Computed values

crystal  space group  system  functional  remark  result
Na2MgAlF7 weberite  -  -  HSE06  -  theoretical smallest direct gap 9.37 eV
ordered CuInSe0.5S1.5  #5  -  r2SCAN+rVV10  -  V/N 21.7 Å3/atom
Fe2CrAl  #225  -  r2SCAN  -  K0 132 GPa
TaRh  #123  -  r2SCAN  -  current spin polarization P (majority minus minority) 0.00 %; minimum plasma energy ħω_p over all directions 7.41 eV; intraband plasma frequency maximised over crystal directions 7.60 eV; ρ0λ 6.3 10⁻¹⁶ Ω m²; ρλ along the best axis 6.2 10⁻¹⁶ Ω m²; ρ0λ along the worst transport axis 6.3 10⁻¹⁶ Ω m²
GdMgPd  #189  (0001) slab  r2SCAN  -  surface energy σ 1.10 J m-2
Cu2ZnSnTe2Se2  C2  -  r2SCAN  -  K0 57 GPa
LaSc7In8Se16  #12  -  r2SCAN  -  K0 39 GPa
Ag2TiO3  C2/c  -  r2SCAN  -  density ρ 6.48 g/cm³; energy above the convex hull of competing phases 9 meV atom⁻¹; E_coh per atom 4.88 eV per atom
Ir8As23N  #6  (010) slab  r2SCAN  -  surface energy σ 1.02 J m-2
Nd4GeS3  #139  -  r2SCAN+rVV10  -  density ρ 6.26 g/cm³; energy above the convex hull of competing phases -8 meV atom⁻¹; density of states at the Fermi level 0.31 per eV per atom
ZrRu4Ga3  #166  -  r2SCAN  -  net magnetization 0.00 μ_B/atom
PtBe8Ge7As16  #82  (114) slab  r2SCAN  -  surface energy σ 0.90 J m-2
K2ZnTe2  #72  -  r2SCAN  -  single-particle level of the hole polaron measured from the VBM 0.63 eV; self-trapping energy EST of a hole 0.081 eV
Fe3Co3Ge2  #47  (112) slab  r2SCAN  -  surface energy σ 1.79 J m-2
orthorhombic RuB2  -  -  r2SCAN  -  formation energy from the elements -0.31 eV per atom
La2Zn2O5  #62  -  r2SCAN  without LO-TO splitting  highest Γ-point phonon frequency 613 cm^-1
ordered Mg0.25Hg0.75S  #215  (100) slab  r2SCAN  -  surface energy σ 0.22 J m-2
Sc3P2S  Immm  (105) surface  r2SCAN  -  work function Φ 3.38 eV
SrZnNi(PO4)2  P-1  -  r2SCAN+U  -  net magnetization 0.00 μ_B/atom
K4SiSe4  P42/nmc  -  HSE06  -  theoretical band gap 3.25 eV
NbVO4  #60  -  HSE06  -  theoretical smallest direct gap 1.93 eV; density ρ 5.38 g/cm³; energy above the convex hull of competing phases 54 meV atom⁻¹
Li2ZnSe2  P3m1  -  r2SCAN+rVV10  -  V/N 18.8 Å3/atom
BiSe2  #12  -  r2SCAN+rVV10  -  theoretical smallest direct gap 0.99 eV
FeNi2B  #62  -  r2SCAN  -  shear modulus G 80 GPa; elastic modulus 214 GPa
In8GeSi7O28  Cm  -  B3LYP  -  theoretical band gap 4.70 eV
PbMnO3  #15  -  r2SCAN  -  V/N 11.7 Å3/atom
HoRhO3 perovskite  -  -  r2SCAN  -  density ρ 9.33 g/cm³; energy above the convex hull of competing phases -51 meV atom⁻¹
Zr9O2N4  #165  (10-11) slab  PBEsol  -  surface energy σ 2.21 J m-2
clinopyroxene CaMnSi2O6  -  -  r2SCAN+U+rVV10  -  maximum local moment m_max 4.21 Bohr magnetons; Js 0.00 T; energy of the lowest non-ferromagnetic order relative to the ferromagnetic state -10.6 meV per magnetic atom
Sr7Zr8Sn(BO3)16  #148  window: 50 80  HSE06  -  strongest IR peak position (50–80 cm⁻¹, HSE06) 52 cm^-1; intensity of the strongest IR band between 50 and 80 cm⁻¹ (HSE06) 224 km/mol per formula unit; volume-normalized sum of IR mode intensities from 50 to 80 cm⁻¹ calculated with HSE06 0.23 km/mol per Å³; HSE06 intensity of the strongest IR-active mode in the 50–80 cm⁻¹ region, normalized to the summed IR intensity of the entire spectrum 0.00 %; highest Γ-point phonon frequency without LO–TO splitting (HSE06) 1394 cm^-1
CaAg2S2  #164  -  r2SCAN  -  K0 66 GPa
HfSiP  P4/nmm  -  r2SCAN+rVV10  -  V/N 16.6 Å3/atom